Simulation summary

One impact of a neutral 25 eV Ar atom on (0001) surface of β-Si₃N₄ bearing 6.0 OH and 6.0 NH per nm² (incident along the normal, on a line that passes 1.51 Å from H 1.1 Å above the top and 0.44 Å from H 0.5 Å above the top, slab at 0 K, at the moment of the greatest force on the projectile) was studied in RPBE on r2SCAN geometries (remark: not checked against measurements; one trajectory, not a mean), where its potential energy (relative to the slab at rest and the projectile far away) equals 10.42 eV.
One impact of a neutral 50 eV Ar atom on Si(111), with one H on each top Si atom, after 7.8 exchanges per nm² of H for Cl (incident along the normal, on a line that passes 1.72 Å from Cl 2.1 Å above the top and 1.72 Å from Si at the top, slab at 0 K, at the moment of the greatest force on the projectile) was studied in r2SCAN+rVV10 on r2SCAN geometries (remark: not checked against measurements; one trajectory, not a mean), where its potential energy (relative to the slab at rest and the projectile far away) equals 26.44 eV.